m-ZrO2(-111) hydroxylated with 4.5 bridging OH nm⁻², MoO2Cl2 adsorbed on a full inhibitor layer of bis(dimethylamino)dimethylsilane (bound by SiMe2(NMe2)2 + H* → SiC4H12N* + C2H7N; 2.3 per nm²), less one molecule per cell,, 1.33 nm² of surface per supercell by transition-state theory on r²SCAN+rVV10 (remark: not checked against measurements; with estimated vibrations) → Arrhenius activation energy of molecular desorption (400 °C) 2.76 eV, log10 of the prefactor of molecular desorption in s⁻¹ (400 °C) 18.7, log10 of the rate constant of molecular desorption in s⁻¹ (250 °C) -7.9, log10 of the rate constant of molecular desorption in s⁻¹ (400 °C) -2.0, log10 of the rate constant of molecular desorption in s⁻¹ (550 °C) 1.8
β-Si3N4(0001) with 6.0 × 10¹⁴ NH2/cm² and 6.0 × 10¹⁴ NH/cm², etch step (*N)2(*NH)SnF + HF(g) + H2O(g) → (*N)2SnF2···*NH2 + H2O(g) (HF adding across the Sn-N back bond (to *NH), with H2O as the proton's relay; Sn in place of the reacting Si atom), simulation box with 1.50 nm² in-plane area by transition-state theory on HSE06-D3(BJ)//r²SCAN+rVV10 (remark: r2SCAN+rVV10 missed its lab check on barriers; a lower path may exist) → log10 of the rate constant of crossing the barrier in s⁻¹ (from the adsorbed state, 25 °C) -5.6, log10 of the rate constant of crossing the barrier in s⁻¹ (from the adsorbed state, 250 °C) 1.7, log10 of the rate constant of crossing the barrier in s⁻¹ (from the adsorbed state, 600 °C) 5.7
the reaction CH2NH2* → CH2NH* + H* on Ru(0001) by harmonic transition-state theory on rev-vdW-DF2 (remark: this method missed its lab check on barriers) → log10 of the forward rate constant in s⁻¹ (200 °C) 3.0, log10 of the forward rate constant in s⁻¹ (300 °C) 4.8, log10 of the forward rate constant in s⁻¹ (400 °C) 6.0, log10 of the backward rate constant in s⁻¹ (300 °C, per site at unit coverages) 1.6
gas-phase dissociative electron attachment e⁻ + SnCl3(StBu) → SnCl2(StBu) + Cl⁻ by B2GP-PLYP-D3(BJ)//ωB97X-D3(BJ) (remark: not checked against measurements) → thermochemical threshold energy at 0 K 0.03 eV
titanium disilicide (TiSi2) [Fddd], 0.2 at.% Si-rich, lattice parameters ordered a < b < c by r²SCAN + dilute-defect thermodynamics (remark: this method missed its lab check on diffusion in compounds; a lower path may exist) → effective activation energy at 300 °C of diffusion by the divacancy, formation plus migration (along a) 5.05 eV
amorphous InGaZnO4 of low density (4.75 g/cm³), O atom (bonded to 3 Ga; 2.68 Å from the defect) at interstitial H (charge -1; as H on metal; nearest metals Ga at 1.6 Å, In at 2.3 Å, Zn at 2.7 Å, Ga at 3.0 Å and Ga at 3.0 Å) by LAK on r²SCAN geometries (remark: such values missed their lab check; a learned potential made the glass; usually not the lowest form at this charge; includes a lasting rearrangement of the glass) → quadrupole coupling C_Q of ¹⁷O 2.77 MHz
amorphous SiO2 with 4.1 OH per nm², band of the rock of CH3 bonded to Si (the highest in wavenumber of 3 such; 3 modes per cell) at the reacting site after the step O-H* + SiMe3(OEt) → O-SiMe3* + EtOH, 1.5 nm² cell by r²SCAN+rVV10 (remark: not checked against measurements; one small patch, and a learned potential made the glass; the product may have lower forms) → infrared intensity (per cell, field normal to the surface) 79 km/mol
dissociative electron attachment to gas-phase HOCH2CH2OH forming OH⁻ and CH2CH2OH, parent molecule: ethylene glycol by ωB97M-V//ωB97X-D3(BJ) (remark: not checked against measurements) → thermochemical threshold energy at 0 K 2.34 eV
Sn-doped GaN (P63mc, 2.78% of Ga sites substituted, 1.2×10²¹ cm⁻³), neutral dopants on a regular lattice, r2SCAN cell of the dopant-free crystal, SOC off by LAK on r²SCAN geometries (remark: not checked against measurements) → Fermi level above the conduction band edge 1.212 eV
bare tungsten(110), bis(cyclopentadienyl)dimethylhafnium adsorbed on a full inhibitor layer of pyridine (bound by pyridine → C5H4N* + ½ H2; 4.7 per nm²), less one molecule per cell,, 1.48 nm² of surface per supercell by transition-state theory on optB88-vdW//r²SCAN+rVV10 (remark: not checked against measurements; with estimated vibrations) → Arrhenius activation energy of molecular desorption (250 °C) 1.00 eV, log10 of the rate constant of molecular desorption in s⁻¹ (150 °C) 5.9, log10 of the rate constant of molecular desorption in s⁻¹ (250 °C) 8.2, log10 of the rate constant of molecular desorption in s⁻¹ (350 °C) 9.7
(111) surface of iridium with 25% of its fcc hollows occupied by oxygen in a 2×2 superstructure, Cl atom (in Cl3Si; bonded to Si, and to Ir of the surface) of reacted Si2Cl6 (split into Cl2Si (on Ir and O), Cl3OSi (with O from the slab, on Ir) and Cl (on Ir)), coverage 0.98 × 10¹⁴ cm⁻² by RPBE ΔSCF on r²SCAN+rVV10 geometries (remark: its lab check passed, but had no case like this; other products may be lower) → core-level Cl 2p3/2 binding energy (from the Fermi level, calibrated to one measured line) 199.60 eV
wurtzite GaN alloyed with Sc at 33.3% of the cation sites, (0001) film, -1% epitaxial strain, one Ga32Sc16N48 SQS supercell by r²SCAN+rVV10 → effective coordination number of Ga 4.0, mean bond length of Ga 1.952 Å, effective coordination number of Sc 4.0, mean bond length of Sc 2.068 Å, effective coordination number of N 3.9, mean bond length of N 1.983 Å
F⁻ formation from gaseous SnF2Br2 by electron-induced ion-pair dissociation, leaving SnFBr2⁺ by r²SCAN-D4//ωB97X-D3(BJ) (remark: not checked against measurements) → thermochemical threshold energy at 0 K 9.97 eV
dimer-reconstructed Si(100)-(2×1) surface with each dimer atom capped by one H, etch step (*Si)2SiF2 + HF(g) → (*Si)SiF3 + *SiH (HF breaking the Si-Si back bond; once the site has reacted with 1 HF), periodic surface cell, 1.18 nm² in area by RPBE//r²SCAN+rVV10 (remark: r2SCAN+rVV10 missed its lab check on barriers) → activation barrier (from the adsorbed state) 1.53 eV, transition-state energy (relative to the separated reactants) 1.55 eV, reverse barrier 2.28 eV
isolated Nb atom on a suspended pristine 1H-MoTe2 monolayer, at its landing site by r²SCAN+rVV10 → Bader charge of Nb 0.70 e, Hirshfeld moment of Nb 2.94 μB, net spin moment 5 μB, shortest Nb-Te distance 2.69 Å, shortest Nb-Mo distance 3.22 Å
PF3* on Al/Ru-terminated RuAl(110), slab area 1.01 × 10⁻¹⁴ cm² per cell by harmonic free energies on rev-vdW-DF2 (remark: not checked against measurements; rough, and ignores reactions) → equilibrium coverage (200 °C, under 10 Pa of PF3) 3.9 per nm², equilibrium coverage (300 °C, under 10 Pa of PF3) 3.9 per nm², equilibrium coverage (400 °C, under 10 Pa of PF3) 3.9 per nm²